Simulation summary

rev-vdW-DF2 predicts that chain-C6 adsorbed on Ru/Si-terminated CsCl-type RuSi(110) (chain-C6: a chain of bare carbon atoms) has a net Bader charge on the adsorbate of -2.16 e, a work function change on adsorption (one adsorbate per 0.97 nm²) of 0.18 eV and a highest harmonic wavenumber of the adsorbate of 1820 cm-1.
rev-vdW-DF2 predicts that Co(CH3CH(CH3)NCHCNCH(CH3)CH3)(iPr-dad) adsorbed on Si-terminated CoSi2(111) (iPr-dad: 1,4-diisopropyl-1,4-diazabutadiene) (remark: close to its periodic image, so may depend on the cell's size) has a net Bader charge on the adsorbate of -2.42 e, a work function change on adsorption (one adsorbate per 1.49 nm²) of -1.70 eV and a highest harmonic wavenumber of the adsorbate of 3044 cm-1.
rev-vdW-DF2 gives NH3 adsorbed on the Rh(111) surface precovered with 2.0 × 10^14 CH2CHCH2/cm² (in-plane cell area 1.01 nm²) a net Bader charge on the adsorbate of 0.16 e, a work function change on adsorption of -0.61 eV and a highest harmonic wavenumber of the adsorbate of 3437 cm-1.
r2SCAN+rVV10 gives SiMe3(NMe2) adsorbed on α-cristobalite SiO2(101) with 4.9 F per nm² (coverage 0.61 per nm², intact) a net Bader charge on the adsorbate of 0.11 e and a vacuum level shift on adsorption of -1.04 eV.
rev-vdW-DF2 gives Mo((CH3)3CN)2(N(CH3)2)2 adsorbed on Mo(110) precovered with 9.1 O per nm² (1.75 nm² cell) (remark: the layer rearranges into a higher form than its reference, and a lower one may exist) a net Bader charge on the adsorbate of -0.97 e, a work function change on adsorption of -1.24 eV and a highest harmonic wavenumber of the adsorbate of 3128 cm-1.
rev-vdW-DF2 gives cyclo[CCCH(O)CHCHCH] adsorbed on Ru(10-11) a net Bader charge on the adsorbate of -1.24 e, a work function change on adsorption (one adsorbate per 0.93 nm²) of -0.63 eV and a highest harmonic wavenumber of the adsorbate of 3075 cm-1.
r2SCAN+rVV10 gives NbCl5 on Ir(111) with one fcc-hollow O per four surface Ir atoms in a (2×2) arrangement (associative (non-dissociative) adsorption at 0.98 nm⁻²) (remark: partly dissociated, with a bond stretched by over 18%; at best metastable, as a reacted form is lower in r2SCAN+rVV10; a bond of the surface opens) a net Bader charge on the adsorbate of 0.03 e and a work function change on adsorption of 0.66 eV.
rev-vdW-DF2 gives SiH2SiH2 adsorbed on Si-terminated PtSi(011) (axes b < a < c) a net Bader charge on the adsorbate of 0.27 e, a work function change on adsorption (one adsorbate per 1.58 nm²) of -0.15 eV and a highest harmonic wavenumber of the adsorbate of 2142 cm-1.
rev-vdW-DF2 predicts that CHCO adsorbed on Cu(111) has a net Bader charge on the adsorbate of -0.37 e, a work function change on adsorption (one adsorbate per 0.9 nm²) of -0.07 eV and a highest harmonic wavenumber of the adsorbate of 2996 cm-1.
r2SCAN+rVV10 gives InMe2Cl adsorbed on hydroxylated α-Al2O3(0001), with 15.3 bridging OH per nm² (associative (non-dissociative) adsorption at 0.73 nm⁻²) a net Bader charge on the adsorbate of -0.04 e and a vacuum level shift on adsorption of 0.80 eV.
rev-vdW-DF2 predicts that Ta(NH2)I on N-terminated ε-TaN(10-11) has a net Bader charge on the adsorbate of 0.46 e, a work function change on adsorption (one adsorbate per 1.12 nm²) of 0.15 eV and a highest harmonic wavenumber of the adsorbate of 3416 cm-1.
rev-vdW-DF2 gives Al/Ir-terminated IrAl(110) with adsorbed OH a net Bader charge on the adsorbate of -0.81 e, a work function change on adsorption (one adsorbate per 1.02 nm²) of -0.51 eV and a highest harmonic wavenumber of the adsorbate of 3591 cm-1.
r2SCAN+rVV10 gives HfCp(NMe2)3 adsorbed on Si(110), with one H on each top Si atom (associative (non-dissociative) adsorption at 0.80 nm⁻²) a net Bader charge on the adsorbate of 0.00 e and a vacuum level shift on adsorption of -0.15 eV.
r2SCAN+rVV10 predicts that SiH2Cl2 adsorbed on a bare TiN(100) slab (associative (non-dissociative) adsorption at 0.86 nm⁻²) (remark: at best metastable, as a reacted form is lower in r2SCAN+rVV10) has a net Bader charge on the adsorbate of -0.02 e and a work function change on adsorption of 0.68 eV.
r2SCAN+rVV10 predicts that ZrCl4 adsorbed on β-Si3N4(0001) with 6.0 NH2 and 6.0 NH per nm² (coverage 0.67 per nm², intact) has a net Bader charge on the adsorbate of -0.11 e and a vacuum level shift on adsorption of 1.30 eV.
r2SCAN+rVV10 predicts that NH3 adsorbed on diamond(100)-(2×1), with one H on each dimer atom (coverage 0.99 per nm², intact) has a net Bader charge on the adsorbate of 0.00 e and a vacuum level shift on adsorption of -0.02 eV.
r2SCAN+rVV10 predicts that SiCl4 adsorption on chlorinated rutile-phase TiO2(110) (2.6 Cl_t and 2.6 Cl_br per nm²) (associative (non-dissociative) adsorption at 0.87 nm⁻²) has a net Bader charge on the adsorbate of 0.02 e and a vacuum level shift on adsorption of -0.27 eV.
r2SCAN+rVV10 gives CoCp2 adsorbed on 4H-SiC(0001), with one OH on each top Si atom (associative (non-dissociative) adsorption at 1.02 nm⁻²) (remark: the gap nearly closes, so it's sensitive to the cell and method; an idealized termination) a net Bader charge on the adsorbate of 0.02 e, a vacuum level shift on adsorption of -0.07 eV and a magnitude of the adsorbate's Hirshfeld spin moment of 0.99 μB.
rev-vdW-DF2 gives Al(N(CH3)2)(CH3O) on the Al-terminated Al3Ta(110) surface a net Bader charge on the adsorbate of -0.39 e, a work function change on adsorption (one adsorbate per 1.4 nm²) of -0.74 eV and a highest harmonic wavenumber of the adsorbate of 3014 cm-1.
r2SCAN+rVV10 predicts that HfCl4 on the 2×1 reconstructed Ge(100) surface terminated by one H per dimer atom (associative (non-dissociative) adsorption at 0.78 nm⁻²) has a net Bader charge on the adsorbate of -0.08 e and a vacuum level shift on adsorption of 0.38 eV.
r2SCAN+rVV10 predicts that SiH3(NiPr2) on clean Ta(110) (associative (non-dissociative) adsorption at 0.81 nm⁻²) (remark: at best metastable, as a reacted form is lower in r2SCAN+rVV10) has a net Bader charge on the adsorbate of -1.06 e and a work function change on adsorption of -1.22 eV.
rev-vdW-DF2 gives the Mo2N(001) slab (β phase, Mo/N termination) with Mo(NH)F3 adsorbed a net Bader charge on the adsorbate of -1.36 e, a work function change on adsorption (one adsorbate per 1.08 nm²) of -0.03 eV and a highest harmonic wavenumber of the adsorbate of 3397 cm-1.
rev-vdW-DF2 gives CHCHCHC/Ni(111) a net Bader charge on the adsorbate of -0.79 e, a work function change on adsorption (one adsorbate per 0.85 nm²) of -0.67 eV and a highest harmonic wavenumber of the adsorbate of 3057 cm-1.
rev-vdW-DF2 gives SiCl2N(CH3)2 adsorbed on the (10-12) facet of TaSi2 with Si as the terminating layer a net Bader charge on the adsorbate of -0.58 e, a work function change on adsorption (one adsorbate per 1.53 nm²) of -0.26 eV and a highest harmonic wavenumber of the adsorbate of 3056 cm-1.